Simulation summary

| Formula | System | Functional | Remark | Result |
|---|---|---|---|---|
| amorphous Ga2O3 | O atom (bonded to 3 Ga at 1.80 to 1.89 Å), defect-free, quenched sample 2 | r2SCAN with semicore states | such values missed their lab check; a learned potential made the glass | ¹⁷O quadrupole coupling constant (C_Q) 4.29 MHz |
| amorphous phase of In-Ga-Zn-O with 1:1:2 cation stoichiometry | O atom (bonded to 1 In, 1 Ga and 1 Zn; 3.91 Å from the defect) at interstitial H (charge -1; as a hydroxyl; nearest metals Zn at 2.4 Å, Zn at 2.5 Å, Zn at 2.6 Å, In at 2.8 Å and Zn at 3.1 Å) | LAK on r2SCAN geometries | such values missed their lab check; a learned potential made the glass; it may ionize in a larger cell; metals trap two of the electrons, and in HSE06 such forms are almost never as stable as charge +1 | ¹⁷O quadrupole coupling constant (C_Q) 5.17 MHz |
| a-In-Zn-O (cation ratio In:Zn = 1:3) | O atom (bonded to 2 In and 2 Zn at 1.95 to 2.22 Å), defect-free, quenched sample 1 | r²SCAN | such values missed their lab check; a learned potential made the glass | ¹⁷O quadrupole coupling constant (C_Q) -1.79 MHz; quadrupole asymmetry parameter η 0.69 |
| amorphous phase of In-Ga-Zn-O with 1:3:6 cation stoichiometry | O atom (bonded to 1 Ga and 3 Zn at 1.86 to 2.14 Å), defect-free, quenched sample 1 | r2SCAN with semicore states | such values missed their lab check; a learned potential made the glass | ¹⁷O quadrupole coupling constant (C_Q) 2.55 MHz |
| amorphous InGaZnO4 of low density (5.53 g/cm³) | O atom (bonded to 2 Ga and 1 Zn; 3.33 Å from the defect) at an O vacancy holding one H (charge -1; as H on metal; the missing O was bonded to 1 Ga and 3 Zn; nearest metals Zn at 2.0 Å, Ga at 2.2 Å, Zn at 2.5 Å, Zn at 2.5 Å and Zn at 2.7 Å) | LAK on r2SCAN geometries | such values missed their lab check; a learned potential made the glass; it may ionize in a larger cell; metals trap two of the electrons, and in HSE06 such forms are almost never as stable as charge +1 | ¹⁷O quadrupole coupling constant (C_Q) 5.17 MHz |
| amorphous In-Ga-Zn oxide (In:Ga:Zn = 1:2:1) | O atom (bonded to 2 Ga and 1 Zn; 3.06 Å from the defect) at interstitial H (charge +1; as a hydroxyl; nearest metals Ga at 2.5 Å, In at 2.7 Å, Zn at 2.7 Å, In at 2.9 Å and Ga at 2.9 Å) | LAK on r2SCAN geometries | such values missed their lab check; a learned potential made the glass | ¹⁷O quadrupole coupling constant (C_Q) 4.93 MHz |
| amorphous phase of In-Ga-Zn-O with 5:1:3 cation stoichiometry | O atom (bonded to 3 In and 1 Ga; 3.21 Å from the defect) at interstitial H (charge +1; as a hydroxyl; nearest metals Zn at 2.4 Å, In at 2.7 Å, In at 2.9 Å, In at 2.9 Å and In at 2.9 Å) | HSE06 on r2SCAN geometries | such values missed their lab check; a learned potential made the glass; includes a lasting rearrangement of the glass | ¹⁷O quadrupole coupling constant (C_Q) -3.13 MHz |
| amorphous phase of In-Ga-Zn-O with 2:1:1 cation stoichiometry | O atom (bonded to 4 In at 2.16 to 2.22 Å), defect-free, quenched sample 3 | HSE06 on r2SCAN geometries | such values missed their lab check; a learned potential made the glass | ¹⁷O quadrupole coupling constant (C_Q) -1.26 MHz |
| amorphous phase of In-Ga-Zn-O with 10:1:1 cation stoichiometry | O atom (bonded to 4 In; to 3 In without the defect; 3.29 Å from the defect) at an O vacancy (charge +2; the missing O was bonded to 4 In; nearest metals In at 2.1 Å, In at 2.3 Å, In at 2.7 Å, In at 2.9 Å and In at 3.2 Å) | HSE06 on r2SCAN geometries | such values missed their lab check; a learned potential made the glass | ¹⁷O quadrupole coupling constant (C_Q) -4.06 MHz |
| a-In-Ga-O (cation ratio In:Ga = 1:2) | O atom (bonded to 2 In and 1 Ga at 1.84 to 2.21 Å) (the lower in coupling of 2 such), defect-free, quenched sample 2 | r2SCAN with semicore states | such values missed their lab check; a learned potential made the glass | ¹⁷O quadrupole coupling constant (C_Q) 4.67 MHz |
| amorphous phase of In-Ga-Zn-O with 4:1:1 cation stoichiometry | O atom (bonded to 2 In and 2 Ga; 2.45 Å from the defect) at an O vacancy holding one H (charge -1; as H on metal; the missing O was bonded to 3 In and 1 Ga; nearest metals In at 1.6 Å, In at 1.7 Å, In at 2.5 Å, In at 3.3 Å and In at 3.4 Å) | r²SCAN | such values missed their lab check; a learned potential made the glass; it may ionize in a larger cell; metals trap two of the electrons, and in HSE06 such forms are almost never as stable as charge +1 | ¹⁷O quadrupole coupling constant (C_Q) -2.20 MHz; quadrupole asymmetry parameter η 0.37 |
| a-In-Zn-O (cation ratio In:Zn = 1:2) | O atom (bonded to 3 In and 1 Zn; 2.97 Å from the defect) at an O vacancy holding one H (charge +1; as H on metal; the missing O was bonded to 4 In; nearest metals In at 1.9 Å, In at 2.2 Å, In at 2.5 Å, Zn at 2.9 Å and In at 2.9 Å) | r²SCAN | such values missed their lab check; a learned potential made the glass | ¹⁷O quadrupole coupling constant (C_Q) 2.60 MHz; quadrupole asymmetry parameter η 0.52 |
| a-In-Ga-O (cation ratio In:Ga = 3:1) | O atom (bonded to 3 In; 3.18 Å from the defect) at an O vacancy (charge +2; the missing O was bonded to 2 In and 1 Ga; nearest metals In at 2.1 Å, Ga at 2.4 Å, In at 2.8 Å, In at 3.1 Å and In at 3.5 Å) | HSE06 on r2SCAN geometries | such values missed their lab check; a learned potential made the glass; includes a lasting rearrangement of the glass | ¹⁷O quadrupole coupling constant (C_Q) 6.73 MHz |
| amorphous phase of In-Ga-Zn-O with 2:2:1 cation stoichiometry | O atom (bonded to 1 In and 2 Ga; 3.85 Å from the defect) at interstitial H (charge +1; as a hydroxyl; nearest metals Zn at 2.5 Å, Zn at 2.7 Å, Ga at 2.8 Å, In at 2.8 Å and In at 2.9 Å) | HSE06 on r2SCAN geometries | such values missed their lab check; a learned potential made the glass | ¹⁷O quadrupole coupling constant (C_Q) 5.35 MHz |
| a-Ga-Zn-O (cation ratio Ga:Zn = 5:1) | O atom (bonded to 2 Ga and 1 Zn; 3.22 Å from the defect) at an O vacancy (charge 0; the missing O was bonded to 3 Ga; nearest metals Ga at 1.5 Å, Ga at 1.9 Å, Ga at 2.5 Å, Ga at 3.1 Å and Ga at 3.5 Å) | HSE06 on r2SCAN geometries | such values missed their lab check; a learned potential made the glass | ¹⁷O quadrupole coupling constant (C_Q) 4.85 MHz |
| amorphous phase of In-Ga-Zn-O with 3:1:2 cation stoichiometry | O atom (bonded to 2 In and 2 Zn; to 1 In and 2 Zn without the defect; 3.00 Å from the defect) at interstitial H (charge -1; as H on metal; nearest metals Ga at 1.6 Å, Zn at 2.1 Å, In at 3.1 Å, Zn at 3.2 Å and In at 3.3 Å) | LAK on r2SCAN geometries | such values missed their lab check; a learned potential made the glass; usually not the lowest form at this charge; includes a lasting rearrangement of the glass | ¹⁷O quadrupole coupling constant (C_Q) 1.42 MHz |
| amorphous In-Ga-Zn oxide (In:Ga:Zn = 1:1:4) | O atom (bonded to 3 In and 1 Zn; 3.46 Å from the defect) at interstitial H (charge -1; as H on metal; nearest metals Zn at 1.6 Å, Zn at 1.8 Å, In at 2.9 Å, Zn at 3.0 Å and In at 3.3 Å) | LAK on r2SCAN geometries | such values missed their lab check; a learned potential made the glass; usually not the lowest form at this charge | ¹⁷O quadrupole coupling constant (C_Q) -2.22 MHz |
| a-In-Ga-O (cation ratio In:Ga = 1:1) | O atom (bonded to 1 In and 2 Ga; 3.10 Å from the defect) at interstitial H (charge +1; as a hydroxyl; nearest metals In at 2.7 Å, Ga at 2.7 Å, In at 2.7 Å, Ga at 2.8 Å and In at 2.9 Å) | HSE06 on r2SCAN geometries | such values missed their lab check; a learned potential made the glass; includes a lasting rearrangement of the glass | ¹⁷O quadrupole coupling constant (C_Q) 3.87 MHz |
| amorphous phase of In-Ga-Zn-O with 3:1:1 cation stoichiometry | O atom (bonded to 1 In, 1 Ga and 1 Zn; 2.44 Å from the defect) at an O vacancy (charge +2; the missing O was bonded to 2 In, 1 Ga and 1 Zn; nearest metals Zn at 2.1 Å, In at 2.4 Å, Ga at 2.5 Å, In at 2.7 Å and Zn at 3.3 Å) | LAK on r2SCAN geometries | such values missed their lab check; a learned potential made the glass; includes a lasting rearrangement of the glass | ¹⁷O quadrupole coupling constant (C_Q) 4.35 MHz |
| amorphous In-Ga-Zn oxide (In:Ga:Zn = 4:2:3) | O atom (bonded to 2 In and 1 Ga; 2.52 Å from the defect) at interstitial H (charge -1; as H on metal; nearest metals In at 1.7 Å, In at 2.1 Å, Zn at 2.9 Å, Ga at 3.0 Å and In at 3.1 Å) | r²SCAN | such values missed their lab check; a learned potential made the glass; usually not the lowest form at this charge | ¹⁷O quadrupole coupling constant (C_Q) 4.24 MHz; quadrupole asymmetry parameter η 0.48 |
| amorphous phase of In-Ga-Zn-O with 2:3:1 cation stoichiometry | O atom (bonded to 3 In at 2.05 to 2.16 Å), defect-free, quenched sample 2 | HSE06 on r2SCAN geometries | such values missed their lab check; a learned potential made the glass | ¹⁷O quadrupole coupling constant (C_Q) 6.14 MHz |
| a-In-Zn-O (cation ratio In:Zn = 5:1) | O atom (bonded to 2 In and 1 Zn; to 3 In and 1 Zn without the defect; 2.82 Å from the defect) at interstitial H (charge -1; as H on metal; nearest metals Zn at 1.6 Å, In at 1.9 Å, In at 2.9 Å, Zn at 3.1 Å and In at 3.5 Å) | LAK on r2SCAN geometries | such values missed their lab check; a learned potential made the glass; usually not the lowest form at this charge | ¹⁷O quadrupole coupling constant (C_Q) 3.49 MHz |
| a-In-Ga-O (cation ratio In:Ga = 1:5) | O atom (bonded to 3 Ga at 1.84 to 1.98 Å) (the 2nd highest in coupling of 4 such), defect-free, quenched sample 1 | HSE06 on r2SCAN geometries | such values missed their lab check; a learned potential made the glass | ¹⁷O quadrupole coupling constant (C_Q) 6.33 MHz |
| amorphous phase of In-Ga-Zn-O with 5:1:6 cation stoichiometry | O atom (bonded to 2 In, 1 Ga and 1 Zn; 3.23 Å from the defect) at an O vacancy (charge +2; the missing O was bonded to 2 In and 2 Zn; nearest metals Zn at 1.9 Å, In at 2.2 Å, In at 2.3 Å, Zn at 2.6 Å and Ga at 3.2 Å) | r²SCAN | such values missed their lab check; a learned potential made the glass | ¹⁷O quadrupole coupling constant (C_Q) 2.77 MHz; quadrupole asymmetry parameter η 0.84 |